Computed values

Task: estimate the r2SCAN+D3(BJ)-ATM result for KZn2BS3Cl2 (space group R32).
Answer: enthalpy of formation -1.17 eV atom⁻¹

Task: estimate the DFT (PBEsol) result for rhombohedral Mg2Pb2SnS5 (space group R3m, No. 160) ([0001] axis strained by +2.4%, remaining dimensions unchanged).
Answer: theoretical direct band gap 0.768 eV

Q: What does DFT (PBEsol) give for trigonal BaLaAg2Sn2 (space group P-3m1, No. 164)?
A: The average DOS within approximately ±0.2 eV of the Fermi level is 0.407 states/eV per atom, the shear modulus (VRH average) is 28.84 GPa, the Young's modulus E in the Hill approximation is 72.49 GPa, the elastic stiffness constant C11 is 115.2 GPa, the elastic stiffness constant C12 is 29.93 GPa and the elastic stiffness constant C13 is 30.87 GPa.

Task: estimate the r2SCAN meta-GGA result for cubic perovskite CsCdCl3 ((001) biaxial strain, ε = +1.5%).
Answer: strain-induced change in total energy 2.277 meV per atom and mean in-plane stress σ∥ (positive = tensile) 0.986 GPa